Calculated properties

Calculations on the gas-phase proton-transfer reaction MoCl4 + CH3SH → Mo(CH3S)Cl3 + HCl with transition-state theory with Eckart tunneling on r2SCAN-D4//ωB97X-D3(BJ) (remark: the same calculation in ωB97M-V missed its lab check on rates) yield a common logarithm of the high-pressure limiting rate coefficient in cm³ molecule⁻¹ s⁻¹ at 100 °C of -15.2, a common logarithm of the high-pressure limiting rate coefficient in cm³ molecule⁻¹ s⁻¹ at 200 °C of -14.9, a common logarithm of the high-pressure limiting rate coefficient in cm³ molecule⁻¹ s⁻¹ at 300 °C of -14.7 and a common logarithm of the high-pressure limiting rate coefficient in cm³ molecule⁻¹ s⁻¹ at 400 °C of -14.5.
Calculations on the gas-phase protolysis AlH(CH3)2 + CH3SH → Al(CH3S)(CH3)2 + H2 with transition-state theory with Eckart tunneling on CCSD(T)//ωB97X-D3(BJ) (remark: the same calculation in ωB97M-V missed its lab check on rates; overstated, as the saddle lies below the reactants) yield a common logarithm of the high-pressure limiting rate coefficient in cm³ molecule⁻¹ s⁻¹ at 100 °C of -15.0, a common logarithm of the high-pressure limiting rate coefficient in cm³ molecule⁻¹ s⁻¹ at 200 °C of -14.9, a common logarithm of the high-pressure limiting rate coefficient in cm³ molecule⁻¹ s⁻¹ at 300 °C of -14.8 and a common logarithm of the high-pressure limiting rate coefficient in cm³ molecule⁻¹ s⁻¹ at 400 °C of -14.7.
With transition-state theory with Eckart tunneling on ωB97M-V//ωB97X-D3(BJ), we obtain for the gas-phase oxidative addition Ir(acac)(cod) + N2H4 → Ir(acac)(NH2)2(cod) (acac: acetylacetonate, cod: 1,5-cyclooctadiene) (remark: this method missed its lab check on rates; spin-contaminated; may be far slower at low pressure) a common logarithm of the high-pressure limiting rate coefficient in cm³ molecule⁻¹ s⁻¹ at 100 °C of -40.9, a common logarithm of the high-pressure limiting rate coefficient in cm³ molecule⁻¹ s⁻¹ at 200 °C of -35.4, a common logarithm of the high-pressure limiting rate coefficient in cm³ molecule⁻¹ s⁻¹ at 300 °C of -31.7 and a common logarithm of the high-pressure limiting rate coefficient in cm³ molecule⁻¹ s⁻¹ at 400 °C of -29.1.
With transition-state theory with Eckart tunneling on CCSD(T)//ωB97X-D3(BJ), we obtain for the gas-phase proton-transfer reaction WO(NH2)3F + NH3 → WO(NH2)4 + HF (remark: the same calculation in ωB97M-V missed its lab check on rates; its basis overbinds saddles with such heavy atoms, so the barrier is probably too low) a common logarithm of the high-pressure limiting rate coefficient in cm³ molecule⁻¹ s⁻¹ at 100 °C of -24.8, a common logarithm of the high-pressure limiting rate coefficient in cm³ molecule⁻¹ s⁻¹ at 200 °C of -22.1, a common logarithm of the high-pressure limiting rate coefficient in cm³ molecule⁻¹ s⁻¹ at 300 °C of -20.5 and a common logarithm of the high-pressure limiting rate coefficient in cm³ molecule⁻¹ s⁻¹ at 400 °C of -19.4.
Calculations on the gas-phase proton-transfer reaction WOClI3 + HI → WOI4 + HCl with transition-state theory with Eckart tunneling on r2SCAN-D4//ωB97X-D3(BJ) (remark: the same calculation in ωB97M-V missed its lab check on rates) yield a common logarithm of the high-pressure limiting rate coefficient in cm³ molecule⁻¹ s⁻¹ at 100 °C of -20.0, a common logarithm of the high-pressure limiting rate coefficient in cm³ molecule⁻¹ s⁻¹ at 200 °C of -18.8, a common logarithm of the high-pressure limiting rate coefficient in cm³ molecule⁻¹ s⁻¹ at 300 °C of -18.0 and a common logarithm of the high-pressure limiting rate coefficient in cm³ molecule⁻¹ s⁻¹ at 400 °C of -17.4.
With transition-state theory with Eckart tunneling on ωB97M-V//ωB97X-D3(BJ), we obtain for the gas-phase protolysis Ru(CH3)Cp(CO)2 + CH3OH → Ru(CH3O)Cp(CO)2 + CH4 (remark: this method missed its lab check on rates) a common logarithm of the high-pressure limiting rate coefficient in cm³ molecule⁻¹ s⁻¹ at 100 °C of -35.9, a common logarithm of the high-pressure limiting rate coefficient in cm³ molecule⁻¹ s⁻¹ at 200 °C of -31.6, a common logarithm of the high-pressure limiting rate coefficient in cm³ molecule⁻¹ s⁻¹ at 300 °C of -28.6 and a common logarithm of the high-pressure limiting rate coefficient in cm³ molecule⁻¹ s⁻¹ at 400 °C of -26.5.
With transition-state theory with Eckart tunneling on r2SCAN-D4//ωB97X-D3(BJ), we obtain for the gas-phase reaction HfCp2Cl2 + Si(OSiH3)3 → HfCp2Cl + SiCl(OSiH3)3 (second reactant: a molecular model of an E′ centre, which is a threefold Si with an unpaired electron; surface modeled: silica) (remark: not checked against measurements; strong spin-orbit coupling is left out) a common logarithm of the high-pressure limiting rate coefficient in cm³ molecule⁻¹ s⁻¹ at 100 °C of -17.6, a common logarithm of the high-pressure limiting rate coefficient in cm³ molecule⁻¹ s⁻¹ at 200 °C of -17.5, a common logarithm of the high-pressure limiting rate coefficient in cm³ molecule⁻¹ s⁻¹ at 300 °C of -17.4 and a common logarithm of the high-pressure limiting rate coefficient in cm³ molecule⁻¹ s⁻¹ at 400 °C of -17.3.
With transition-state theory with Eckart tunneling on PBE0-D3(BJ)//ωB97X-D3(BJ), we obtain for gas-phase ligand exchange between NbI5 and SiH(CH3)3 to form NbHI4 and SiI(CH3)3 (remark: not checked against measurements) a common logarithm of the high-pressure limiting rate coefficient in cm³ molecule⁻¹ s⁻¹ at 100 °C of -19.2, a common logarithm of the high-pressure limiting rate coefficient in cm³ molecule⁻¹ s⁻¹ at 200 °C of -18.5, a common logarithm of the high-pressure limiting rate coefficient in cm³ molecule⁻¹ s⁻¹ at 300 °C of -18.0 and a common logarithm of the high-pressure limiting rate coefficient in cm³ molecule⁻¹ s⁻¹ at 400 °C of -17.6.
Calculations on the gas-phase proton-transfer reaction SnCl3I + HI → SnCl2I2 + HCl with transition-state theory with Eckart tunneling on PW6B95-D3(BJ)//ωB97X-D3(BJ) (remark: the same calculation in ωB97M-V missed its lab check on rates) yield a common logarithm of the high-pressure limiting rate coefficient in cm³ molecule⁻¹ s⁻¹ at 100 °C of -22.7, a common logarithm of the high-pressure limiting rate coefficient in cm³ molecule⁻¹ s⁻¹ at 200 °C of -20.7, a common logarithm of the high-pressure limiting rate coefficient in cm³ molecule⁻¹ s⁻¹ at 300 °C of -19.4 and a common logarithm of the high-pressure limiting rate coefficient in cm³ molecule⁻¹ s⁻¹ at 400 °C of -18.4.
Calculations on gas-phase ligand exchange between Al(C2H5)(CH3)Cl and Zn(C2H5)2 to form Al(C2H5)2Cl and Zn(C2H5)(CH3) with transition-state theory with Eckart tunneling on r2SCAN-D4//ωB97X-D3(BJ) (remark: not checked against measurements; overstated, as the saddle lies below the reactants) yield a common logarithm of the high-pressure limiting rate coefficient in cm³ molecule⁻¹ s⁻¹ at 100 °C of -9.9, a common logarithm of the high-pressure limiting rate coefficient in cm³ molecule⁻¹ s⁻¹ at 200 °C of -10.2, a common logarithm of the high-pressure limiting rate coefficient in cm³ molecule⁻¹ s⁻¹ at 300 °C of -11.0 and a common logarithm of the high-pressure limiting rate coefficient in cm³ molecule⁻¹ s⁻¹ at 400 °C of -11.7.
Calculations on the gas-phase protolysis WOF4 + PH3 → WO(PH2)F3 + HF with transition-state theory with Eckart tunneling on PW6B95-D3(BJ)//ωB97X-D3(BJ) (remark: the same calculation in ωB97M-V missed its lab check on rates) yield a common logarithm of the high-pressure limiting rate coefficient in cm³ molecule⁻¹ s⁻¹ at 100 °C of -29.6, a common logarithm of the high-pressure limiting rate coefficient in cm³ molecule⁻¹ s⁻¹ at 200 °C of -26.1, a common logarithm of the high-pressure limiting rate coefficient in cm³ molecule⁻¹ s⁻¹ at 300 °C of -23.9 and a common logarithm of the high-pressure limiting rate coefficient in cm³ molecule⁻¹ s⁻¹ at 400 °C of -22.2.
Calculations on gas-phase ligand exchange between Si(CH3)2(OCH3)2 and Al(CH3)3 to form Si(CH3)3(OCH3) and Al(CH3O)(CH3)2 with transition-state theory with Eckart tunneling on ωB97M-V//ωB97X-D3(BJ) (remark: not checked against measurements) yield a common logarithm of the high-pressure limiting rate coefficient in cm³ molecule⁻¹ s⁻¹ at 100 °C of -22.7, a common logarithm of the high-pressure limiting rate coefficient in cm³ molecule⁻¹ s⁻¹ at 200 °C of -21.4, a common logarithm of the high-pressure limiting rate coefficient in cm³ molecule⁻¹ s⁻¹ at 300 °C of -20.5 and a common logarithm of the high-pressure limiting rate coefficient in cm³ molecule⁻¹ s⁻¹ at 400 °C of -19.8.
With transition-state theory with Eckart tunneling on PBE0-D3(BJ)//ωB97X-D3(BJ), we obtain for the gas-phase proton-transfer reaction ZrCl4 + HBr → ZrBrCl3 + HCl (remark: the same calculation in ωB97M-V missed its lab check on rates) a common logarithm of the high-pressure limiting rate coefficient in cm³ molecule⁻¹ s⁻¹ at 100 °C of -14.8, a common logarithm of the high-pressure limiting rate coefficient in cm³ molecule⁻¹ s⁻¹ at 200 °C of -14.3, a common logarithm of the high-pressure limiting rate coefficient in cm³ molecule⁻¹ s⁻¹ at 300 °C of -14.0 and a common logarithm of the high-pressure limiting rate coefficient in cm³ molecule⁻¹ s⁻¹ at 400 °C of -13.7.
With transition-state theory with Eckart tunneling on r2SCAN-D4//ωB97X-D3(BJ), we obtain for the gas-phase proton-transfer reaction MoI4 + HCl → MoClI3 + HI (remark: the same calculation in ωB97M-V missed its lab check on rates; part of the path wasn't followed, so the barrier may be higher) a common logarithm of the high-pressure limiting rate coefficient in cm³ molecule⁻¹ s⁻¹ at 100 °C of -19.0, a common logarithm of the high-pressure limiting rate coefficient in cm³ molecule⁻¹ s⁻¹ at 200 °C of -17.6, a common logarithm of the high-pressure limiting rate coefficient in cm³ molecule⁻¹ s⁻¹ at 300 °C of -16.7 and a common logarithm of the high-pressure limiting rate coefficient in cm³ molecule⁻¹ s⁻¹ at 400 °C of -16.0.
Calculations on the gas-phase protolysis Ga(CH3O)(CH3)2 + CH3OH → Ga(CH3O)2(CH3) + CH4 with transition-state theory with Eckart tunneling on ωB97M-V//ωB97X-D3(BJ) (remark: this method missed its lab check on rates) yield a common logarithm of the high-pressure limiting rate coefficient in cm³ molecule⁻¹ s⁻¹ at 100 °C of -21.5, a common logarithm of the high-pressure limiting rate coefficient in cm³ molecule⁻¹ s⁻¹ at 200 °C of -20.1, a common logarithm of the high-pressure limiting rate coefficient in cm³ molecule⁻¹ s⁻¹ at 300 °C of -19.1 and a common logarithm of the high-pressure limiting rate coefficient in cm³ molecule⁻¹ s⁻¹ at 400 °C of -18.4.
With transition-state theory with Eckart tunneling on r2SCAN-D4//ωB97X-D3(BJ), we obtain for the gas-phase protolysis Ru(CH3)Cp(CO)2 + HI → Ru(CH3)I(CO)2 + CpH (remark: the same calculation in ωB97M-V missed its lab check on rates) a common logarithm of the high-pressure limiting rate coefficient in cm³ molecule⁻¹ s⁻¹ at 100 °C of -27.7, a common logarithm of the high-pressure limiting rate coefficient in cm³ molecule⁻¹ s⁻¹ at 200 °C of -24.8, a common logarithm of the high-pressure limiting rate coefficient in cm³ molecule⁻¹ s⁻¹ at 300 °C of -22.8 and a common logarithm of the high-pressure limiting rate coefficient in cm³ molecule⁻¹ s⁻¹ at 400 °C of -21.4.
Calculations on the gas-phase ligand exchange MoHCl4 + SiH4 → MoH2Cl3 + SiH3Cl with transition-state theory with Eckart tunneling on PW6B95-D3(BJ)//ωB97X-D3(BJ) (ωB97X-V for some structures) (remark: not checked against measurements) yield a common logarithm of the high-pressure limiting rate coefficient in cm³ molecule⁻¹ s⁻¹ at 100 °C of -19.4, a common logarithm of the high-pressure limiting rate coefficient in cm³ molecule⁻¹ s⁻¹ at 200 °C of -18.2, a common logarithm of the high-pressure limiting rate coefficient in cm³ molecule⁻¹ s⁻¹ at 300 °C of -17.4 and a common logarithm of the high-pressure limiting rate coefficient in cm³ molecule⁻¹ s⁻¹ at 400 °C of -16.8.
With transition-state theory with Eckart tunneling on PW6B95-D3(BJ)//ωB97X-D3(BJ), we obtain for the gas-phase oxidative-addition pathway from RhCl(CO) + PH3 to RhH(PH2)Cl(CO) (remark: the same calculation in ωB97M-V missed its lab check on rates; in ωB97M-V at 300 °C it's limited by collisions, so only an upper bound; needs a change of spin, so may be far slower; another path, which needs no crossing of spins, may set the rate; overstated, as the saddle lies below the reactants; may be far slower at low pressure) a base-10 logarithm of the bimolecular rate constant in cm³ molecule⁻¹ s⁻¹ for the singlet path at 100 °C in the high-pressure limit of -9.4, a base-10 logarithm of the bimolecular rate constant in cm³ molecule⁻¹ s⁻¹ for the singlet path at 200 °C in the high-pressure limit of -9.3, a base-10 logarithm of the bimolecular rate constant in cm³ molecule⁻¹ s⁻¹ for the singlet path at 300 °C in the high-pressure limit of -9.3 and a base-10 logarithm of the bimolecular rate constant in cm³ molecule⁻¹ s⁻¹ for the singlet path at 400 °C in the high-pressure limit of -9.3.
Calculations on the gas-phase abstraction Ru(C2H5)Cp(CO)2 + O → Ru(C2H4)Cp(CO)2 + OH with transition-state theory with Eckart tunneling on r2SCAN-D4//ωB97X-D3(BJ) (remark: not checked against measurements) yield a common logarithm of the high-pressure limiting rate coefficient in cm³ molecule⁻¹ s⁻¹ at 100 °C of -9.3, a common logarithm of the high-pressure limiting rate coefficient in cm³ molecule⁻¹ s⁻¹ at 200 °C of -9.3, a common logarithm of the high-pressure limiting rate coefficient in cm³ molecule⁻¹ s⁻¹ at 300 °C of -9.5 and a common logarithm of the high-pressure limiting rate coefficient in cm³ molecule⁻¹ s⁻¹ at 400 °C of -9.7.
With transition-state theory with Eckart tunneling on ωB97M-V//ωB97X-D3(BJ), we obtain for the gas-phase proton-transfer reaction MoO2I2 + H2O2 → MoO2(OOH)I + HI (remark: this method missed its lab check on rates) a common logarithm of the high-pressure limiting rate coefficient in cm³ molecule⁻¹ s⁻¹ at 100 °C of -21.0, a common logarithm of the high-pressure limiting rate coefficient in cm³ molecule⁻¹ s⁻¹ at 200 °C of -19.7, a common logarithm of the high-pressure limiting rate coefficient in cm³ molecule⁻¹ s⁻¹ at 300 °C of -18.9 and a common logarithm of the high-pressure limiting rate coefficient in cm³ molecule⁻¹ s⁻¹ at 400 °C of -18.2.
With transition-state theory with Eckart tunneling on PW6B95-D3(BJ)//ωB97X-D3(BJ), we obtain for the gas-phase proton-transfer reaction Ti(NH2)3F + NH3 → Ti(NH2)4 + HF (remark: the same calculation in ωB97M-V missed its lab check on rates) a common logarithm of the high-pressure limiting rate coefficient in cm³ molecule⁻¹ s⁻¹ at 100 °C of -25.9, a common logarithm of the high-pressure limiting rate coefficient in cm³ molecule⁻¹ s⁻¹ at 200 °C of -22.6, a common logarithm of the high-pressure limiting rate coefficient in cm³ molecule⁻¹ s⁻¹ at 300 °C of -20.9 and a common logarithm of the high-pressure limiting rate coefficient in cm³ molecule⁻¹ s⁻¹ at 400 °C of -19.7.
With transition-state theory with Eckart tunneling on ωB97M-V//ωB97X-D3(BJ), we obtain for the gas-phase proton-transfer reaction Pt(CH3)I(CO)2 + HI → PtI2(CO)2 + CH4 (remark: this method missed its lab check on rates) a common logarithm of the high-pressure limiting rate coefficient in cm³ molecule⁻¹ s⁻¹ at 100 °C of -26.8, a common logarithm of the high-pressure limiting rate coefficient in cm³ molecule⁻¹ s⁻¹ at 200 °C of -24.0, a common logarithm of the high-pressure limiting rate coefficient in cm³ molecule⁻¹ s⁻¹ at 300 °C of -22.2 and a common logarithm of the high-pressure limiting rate coefficient in cm³ molecule⁻¹ s⁻¹ at 400 °C of -20.9.
With transition-state theory with Eckart tunneling on r2SCAN-D4//ωB97X-D3(BJ), we obtain for Sn(CH3)4 + SiCl2 → Sn(SiCl2CH3)(CH3)3 (insertion, gas phase) (remark: the same calculation in ωB97M-V missed its lab check on rates; may be far slower at low pressure) a common logarithm of the high-pressure limiting rate coefficient in cm³ molecule⁻¹ s⁻¹ at 100 °C of -19.3, a common logarithm of the high-pressure limiting rate coefficient in cm³ molecule⁻¹ s⁻¹ at 200 °C of -18.3, a common logarithm of the high-pressure limiting rate coefficient in cm³ molecule⁻¹ s⁻¹ at 300 °C of -17.6 and a common logarithm of the high-pressure limiting rate coefficient in cm³ molecule⁻¹ s⁻¹ at 400 °C of -17.1.
Calculations on the abstraction reaction MoBr4 + SiCl3 → MoBr3 + SiBrCl3 in the gas phase with transition-state theory with Eckart tunneling on r2SCAN-D4//ωB97X-D3(BJ) (remark: not checked against measurements; overstated, as the saddle lies below the reactants) yield a common logarithm of the high-pressure limiting rate coefficient in cm³ molecule⁻¹ s⁻¹ at 100 °C of -16.0, a common logarithm of the high-pressure limiting rate coefficient in cm³ molecule⁻¹ s⁻¹ at 200 °C of -15.9, a common logarithm of the high-pressure limiting rate coefficient in cm³ molecule⁻¹ s⁻¹ at 300 °C of -15.8 and a common logarithm of the high-pressure limiting rate coefficient in cm³ molecule⁻¹ s⁻¹ at 400 °C of -15.7.
With transition-state theory with Eckart tunneling on PBE0-D3(BJ)//ωB97X-D3(BJ), we obtain for the gas-phase reaction CoCp(CO)2 + SiF(OSiH3)3 → CoF(CO)2 + Si(OSiH3)3(cyclo[CHCHCHCHCH]) (second reactant: a molecular model of a fluoride; surface modeled: silica) (remark: not checked against measurements; another of the model's groups binds in the highest saddle, which may lie too low; needs a change of spin, so may be far slower; another path, which needs no crossing of spins, may set the rate) a common logarithm of the limiting high-pressure second-order rate constant in cm³/(molecule·s) at 100 °C via the triplet pathway of -38.7, a common logarithm of the limiting high-pressure second-order rate constant in cm³/(molecule·s) at 200 °C via the triplet pathway of -33.9, a common logarithm of the limiting high-pressure second-order rate constant in cm³/(molecule·s) at 300 °C via the triplet pathway of -30.7 and a common logarithm of the limiting high-pressure second-order rate constant in cm³/(molecule·s) at 400 °C via the triplet pathway of -28.5.
With transition-state theory with Eckart tunneling on PBE0-D3(BJ)//ωB97X-D3(BJ), we obtain for the gas-phase silylation MoO2(acac)2 + SiH2Cl2 → MoO2(SiHCl2)(acac) + Hacac (Hacac: acetylacetone (enol), acac: acetylacetonate) (remark: not checked against measurements) a common logarithm of the high-pressure limiting rate coefficient in cm³ molecule⁻¹ s⁻¹ at 100 °C of -39.9, a common logarithm of the high-pressure limiting rate coefficient in cm³ molecule⁻¹ s⁻¹ at 200 °C of -34.7, a common logarithm of the high-pressure limiting rate coefficient in cm³ molecule⁻¹ s⁻¹ at 300 °C of -31.3 and a common logarithm of the high-pressure limiting rate coefficient in cm³ molecule⁻¹ s⁻¹ at 400 °C of -28.9.
Calculations on the gas-phase ligand exchange GaF3 + GeH4 → GaHF2 + GeH3F with transition-state theory with Eckart tunneling on CCSD(T)//ωB97X-D3(BJ) (remark: not checked against measurements; its basis overbinds saddles with such heavy atoms, so the barrier is probably too low) yield a common logarithm of the high-pressure limiting rate coefficient in cm³ molecule⁻¹ s⁻¹ at 100 °C of -17.4, a common logarithm of the high-pressure limiting rate coefficient in cm³ molecule⁻¹ s⁻¹ at 200 °C of -16.4, a common logarithm of the high-pressure limiting rate coefficient in cm³ molecule⁻¹ s⁻¹ at 300 °C of -15.7 and a common logarithm of the high-pressure limiting rate coefficient in cm³ molecule⁻¹ s⁻¹ at 400 °C of -15.2.
Calculations on the gas-phase protolysis Pt(CH3)2(cod) + HN(CH3)2 → Pt(N(CH3)2)(CH3)(cod) + CH4 (cod: 1,5-cyclooctadiene) with transition-state theory with Eckart tunneling on PW6B95-D3(BJ)//ωB97X-D3(BJ) (remark: the same calculation in ωB97M-V missed its lab check on rates) yield a common logarithm of the high-pressure limiting rate coefficient in cm³ molecule⁻¹ s⁻¹ at 100 °C of -37.0, a common logarithm of the high-pressure limiting rate coefficient in cm³ molecule⁻¹ s⁻¹ at 200 °C of -32.7, a common logarithm of the high-pressure limiting rate coefficient in cm³ molecule⁻¹ s⁻¹ at 300 °C of -29.8 and a common logarithm of the high-pressure limiting rate coefficient in cm³ molecule⁻¹ s⁻¹ at 400 °C of -27.7.
Calculations on the gas-phase reaction of Rh(hfac)(CO) with CH4 to give RhH(hfac)(CH3)(CO) (hfac: hexafluoroacetylacetonate) with transition-state theory with Eckart tunneling on PBE0-D3(BJ)//ωB97X-D3(BJ) (remark: the same calculation in ωB97M-V missed its lab check on rates; overstated, as the saddle lies below the reactants; may be far slower at low pressure) yield a common logarithm of the high-pressure limiting rate coefficient in cm³ molecule⁻¹ s⁻¹ at 100 °C of -9.4, a common logarithm of the high-pressure limiting rate coefficient in cm³ molecule⁻¹ s⁻¹ at 200 °C of -9.9, a common logarithm of the high-pressure limiting rate coefficient in cm³ molecule⁻¹ s⁻¹ at 300 °C of -10.3 and a common logarithm of the high-pressure limiting rate coefficient in cm³ molecule⁻¹ s⁻¹ at 400 °C of -10.7.
With transition-state theory with Eckart tunneling on CCSD(T)//ωB97X-D3(BJ), we obtain for the gas-phase proton-transfer reaction TiBr3Cl + HCl → TiBr2Cl2 + HBr (remark: the same calculation in ωB97M-V missed its lab check on rates; its basis overbinds saddles with such heavy atoms, so the barrier is probably too low) a common logarithm of the high-pressure limiting rate coefficient in cm³ molecule⁻¹ s⁻¹ at 100 °C of -21.6, a common logarithm of the high-pressure limiting rate coefficient in cm³ molecule⁻¹ s⁻¹ at 200 °C of -19.7, a common logarithm of the high-pressure limiting rate coefficient in cm³ molecule⁻¹ s⁻¹ at 300 °C of -18.4 and a common logarithm of the high-pressure limiting rate coefficient in cm³ molecule⁻¹ s⁻¹ at 400 °C of -17.4.
With transition-state theory with Eckart tunneling on PBE0-D3(BJ)//ωB97X-D3(BJ), we obtain for the gas-phase proton-transfer reaction W(CH3)6 + HI → W(CH3)5I + CH4 (remark: the same calculation in ωB97M-V missed its lab check on rates) a common logarithm of the high-pressure limiting rate coefficient in cm³ molecule⁻¹ s⁻¹ at 100 °C of -19.6, a common logarithm of the high-pressure limiting rate coefficient in cm³ molecule⁻¹ s⁻¹ at 200 °C of -18.5, a common logarithm of the high-pressure limiting rate coefficient in cm³ molecule⁻¹ s⁻¹ at 300 °C of -17.7 and a common logarithm of the high-pressure limiting rate coefficient in cm³ molecule⁻¹ s⁻¹ at 400 °C of -17.2.
With transition-state theory with Eckart tunneling on PBE0-D3(BJ)//ωB97X-D3(BJ), we obtain for the gas-phase reaction HfI4 + SiCl(OSiH3)3 → HfClI3 + SiI(OSiH3)3 (second reactant: a molecular model of a chloride; surface modeled: silica) (remark: not checked against measurements; another of the model's groups binds in the highest saddle, which may lie too low) a common logarithm of the high-pressure limiting rate coefficient in cm³ molecule⁻¹ s⁻¹ at 100 °C of -25.6, a common logarithm of the high-pressure limiting rate coefficient in cm³ molecule⁻¹ s⁻¹ at 200 °C of -23.7, a common logarithm of the high-pressure limiting rate coefficient in cm³ molecule⁻¹ s⁻¹ at 300 °C of -22.5 and a common logarithm of the high-pressure limiting rate coefficient in cm³ molecule⁻¹ s⁻¹ at 400 °C of -21.5.